Computed values

According to r2SCAN, Sr3Sc(BO3)3 in R-3 has a mean Bader charge (Sr) of 1.65 e, a mean Bader charge (Sc) of 2.15 e, a mean Bader charge (B) of 2.40 e and a mean Bader charge (O) of -1.59 e.